DFT results

Task: estimate the DFT (PBE) result for PtCoNi2Si8 (No. 99).
Answer: formation energy -0.4 eV/atom

Q: What does DFT (PBE) give for PtSn4 (No. 68)?
A: The density of states within about 0.4 eV of the Fermi level is 0.364 states/eV per atom.

Task: estimate the revPBE result for SrAl2HfO6 (R32) (remark: doubtful: it includes the strain energy of another functional's geometry).
Answer: formation energy -2.7 eV/atom

Q: What does SCAN give for HfMo2N3 (No. 187) (remark: doubtful: it includes the strain energy of another functional's geometry)?
A: The formation energy is -0.8 eV/atom.

Q: What does DFT (PBE) give for Ta6AlSiC4 (P-6m2)?
A: The formation energy is -0.6 eV/atom.

Task: estimate the DFT (PBEsol) result for SnGe3Si8 (P3m1) (+2.4% biaxial strain in the (0001) plane).
Answer: volume 23 Å³/atom

Task: estimate the DFT (PBEsol) result for PbGe (R3m).
Answer: density of states within about 0.2 eV of the Fermi level 0.236 states/eV per atom

Task: estimate the rVV10 result for WMoS2Te2 (No. 156).
Answer: volume 22 Å³/atom

Q: What does rSCAN give for C40 CrSi2 (+2.4% [0001] uniaxial strain)?
A: The hole mass (harmonic mean over directions) is 1.211 m_e, the energy relative to the unstrained cell is 7.413 meV/atom and the uniaxial stress, positive in tension is 8.499 GPa.
In the lab, unstrained CrSi2 (C40, P6222) shows a hole mass of 3.2 m_e (density-of-states).

Q: What does DFT (PBE) give for SnSi3 (No. 42)?
A: The volume is 25 Å³/atom.

Q: What does DFT (PBE) give for VMnN (No. 109) (+1.5% [100] uniaxial strain) (remark: doubtful)?
A: The lattice constant c is 7.690 Å, the density is 6.469 g/cm³, the mean distance to the nearest neighbour is 1.930 Å, the shortest distance from Mn to its first shell of neighbours is 1.953 Å, the longest distance from Mn to its first shell of neighbours is 2.019 Å and the mean transverse strain is -0.587 %.

Q: What does PBE+D3(BJ) give for Al2PAs (No. 160) (biaxial ε∥ = +1.5%, (0001) plane)?
A: The volume is 22 Å³/atom.

Task: estimate the DFT (PBEsol) result for MnGa2O4 (Fd-3m) (+3% uniaxial strain along [110], other dimensions held).
Answer: theoretical smallest direct gap 0.824 eV

Task: estimate the PET-OMat-S (machine-learned potential) result for Li8HfO6 (No. 148) (+2% (0001) biaxial strain, out-of-plane dimension fixed).
Answer: energy relative to the unstrained cell 4.762 meV/atom and mean in-plane stress, positive in tension 4.070 GPa

Task: estimate the PET-OMat-S (machine-learned potential) result for HfAg3 (No. 221).
Answer: volume 19 Å³/atom

Q: What does PBE+D3(BJ) give for InGaAl2O6 (No. 146) (-3.6% (0001) biaxial strain, out-of-plane dimension fixed)?
A: The hole mass (harmonic mean over directions) is 2.400 m_e, the energy relative to the unstrained cell is 47.12 meV/atom and the mean in-plane stress, positive in tension is -22.96 GPa.

Q: What does PET-OMat-S (machine-learned potential) give for Ag3Mg5 (No. 38)?
A: The volume is 20 Å³/atom.

Q: What does DFT (PBE) give for a 2D slab of SnGeBi4Te8 (uniaxial strain εyy = +0.75%, y in-plane and ⊥ shortest lattice vector)?
A: The lattice constant a is 4.406 Å, the lattice constant b is 7.721 Å, the mean distance to the nearest neighbour is 3.073 Å, the height between the outermost atoms is 11.18 Å, the shortest distance from Bi to its first shell of neighbours is 3.066 Å and the longest distance from Bi to its first shell of neighbours is 3.350 Å.

Q: What does DFT (PBEsol) give for a sheet of SnSSe?
A: The mean in-plane Young's modulus of the sheet is 64.54 N/m.

Task: estimate the HSE06@PBE result for InAl3O6 (No. 8) (+1% (001) biaxial strain, out-of-plane dimension fixed).
Answer: theoretical band gap 4.7 eV

Task: estimate the DFT-LDA result for Sn2Si3C4Ge (No. 156) (biaxial ε∥ = -2.25%, (0001) plane).
Answer: density of states within about 0.2 eV of the Fermi level 0.143 states/eV per atom

Task: estimate the PET-OMat-S (machine-learned potential) result for TaNbCo4 (No. 166).
Answer: formation energy -0.2 eV/atom

Q: What does PET-OMAD-S (machine-learned potential) give for WGeO4 (No. 52) (biaxial ε∥ = +1%, (010) plane)?
A: The volume is 13 Å³/atom.

Task: estimate the DFT (PBEsol) result for a 2D slab of CrCl3.
Answer: lattice constant a 5.933 Å, mean distance to the nearest neighbour 2.324 Å, height between the outermost atoms 2.640 Å, shortest distance from Cr to its first shell of neighbours 2.324 Å and longest distance from Cr to its first shell of neighbours 2.324 Å